{"compound": "indium niobium sulfide (In3NbS6)", "space_group": "C2/m, no. 12", "method": "r²SCAN+rVV10", "volume [Å³ per atom]": 22.5}
{"compound": "strontium nickel iridium oxide (Sr2NiIrO6)", "space_group": "C2/m, no. 12", "method": "r²SCAN+U", "lead of parallel spins over the best other order [meV per magnetic atom]": -13}
{"compound": "rubidium potassium sulfide (RbKS2)", "space_group": "P-62m, no. 189", "method": "r²SCAN+rVV10", "energy of formation [eV per atom]": -1.09}
{"compound": "K14TeSe2P4O16", "space_group": "P1, no. 1", "method": "r2SCAN", "volume [Å³ per atom]": 18.5}
{"compound": "WBa2PN5", "space_group": "Pnma, no. 62", "method": "r2SCAN", "density [g/cm³]": 5.53, "energy above competing phases [meV/atom]": 36, "cohesive energy [eV/atom]": 5.35}
{"compound": "CaCu2MnTc4O12", "space_group": "Immm", "method": "r²SCAN+U", "largest atomic moment [μB]": 4.11, "magnetisation [T]": 0.00, "lead of parallel spins over the best other order [meV per magnetic atom]": -186}
{"compound": "CuNiCoCrH4", "space_group": "I-4m2, no. 119", "method": "r2SCAN", "largest atomic moment [μB]": 2.42, "magnetisation [T]": 0.96, "size of the spin polarisation at Fermi level [%]": 28, "lead of parallel spins over the best other order [meV per magnetic atom]": 88}
{"compound": "PtAl4Ge5", "space_group": "R-3m", "method": "r2SCAN", "density [g/cm³]": 5.34, "energy above competing phases [meV/atom]": 35, "cohesive energy [eV/atom]": 4.21, "states at Fermi level [per eV per atom]": 0.18}
{"compound": "Rh3V2O10", "space_group": "P42/mnm", "method": "r²SCAN+rVV10", "energy above competing phases [meV/atom]": 31, "states at Fermi level [per eV per atom]": 0.37}
{"compound": "Au2Si3Bi", "space_group": "C2/m, no. 12", "method": "r2SCAN", "density [g/cm³]": 8.87, "energy above competing phases [meV/atom]": 43, "cohesive energy [eV/atom]": 3.82, "states at Fermi level [per eV per atom]": 0.23}
{"compound": "Nb2Sc7B6O6", "space_group": "P-3m1, no. 164", "method": "r2SCAN", "density [g/cm³]": 5.06, "energy above competing phases [meV/atom]": 85, "cohesive energy [eV/atom]": 6.71, "states at Fermi level [per eV per atom]": 0.33}
{"compound": "Th4Zr3MoSb4", "space_group": "C2/m", "method": "r2SCAN", "density [g/cm³]": 9.36, "energy above competing phases [meV/atom]": 99, "cohesive energy [eV/atom]": 5.41, "states at Fermi level [per eV per atom]": 0.67}
{"compound": "KGaSn7 intermetallic", "space_group": "P-43m, no. 215", "method": "r²SCAN+rVV10", "bulk modulus [GPa]": 41}
{"compound": "niobium gallium germanide (Nb3GaGe)", "space_group": "Pmc21, no. 26", "method": "r2SCAN", "volume [Å³ per atom]": 16.7}
{"compound": "ZnPd2SiO5", "space_group": "P2221", "method": "r2SCAN", "density [g/cm³]": 5.75, "energy above competing phases [meV/atom]": 47, "cohesive energy [eV/atom]": 4.77, "states at Fermi level [per eV per atom]": 0.08}
{"compound": "Mn3Ba2Sb2O2", "space_group": "I4/mmm, no. 139", "method": "PBEsol+DMFT at 600 K with a fixed double counting", "magnetic ions' share of the states at the poorer edge of the gap by DMFT, taken as 0 if there is no gap or a wide band sets it [%]": 0.00, "mean lasting moment of the Mn atoms by DMFT [μB]": 4.14}
{"compound": "Cu2CoSbO5", "space_group": "P21/c", "method": "r²SCAN+U+rVV10", "density [g/cm³]": 6.01, "energy above competing phases [meV/atom]": 113}
{"compound": "lithium manganese fluoride (LiMnF3)", "space_group": "R3c, no. 161", "method": "r²SCAN+U", "theoretical least direct gap [eV]": 4.55}
{"compound": "MnFe6H", "space_group": "I4/mmm", "method": "r2SCAN", "density [g/cm³]": 7.51, "energy above competing phases [meV/atom]": 51, "cohesive energy [eV/atom]": 4.16, "states at Fermi level [per eV per atom]": 0.65}
{"compound": "Bi2Sb3P3", "space_group": "R3m, no. 160", "method": "r²SCAN+rVV10", "density [g/cm³]": 6.93, "energy above competing phases [meV/atom]": 93, "cohesive energy [eV/atom]": 2.93, "states at Fermi level [per eV per atom]": 0.07}
{"compound": "BaYO4B", "space_group": "P21/c, no. 14", "method": "HSE06", "energy of formation [eV per atom]": -3.17}
{"compound": "CaFeIn", "space_group": "Imma", "method": "r2SCAN", "energy of formation [eV per atom]": -0.34}
{"compound": "lanthanum indium nitride (La2In3N5)", "space_group": "Pmn21, no. 31", "method": "r2SCAN", "density [g/cm³]": 6.78, "energy above competing phases [meV/atom]": 12, "cohesive energy [eV/atom]": 4.56}
{"compound": "ZnCoPF", "space_group": "P4/nmm, no. 129", "method": "r²SCAN+rVV10", "theoretical band gap [eV]": 0.00}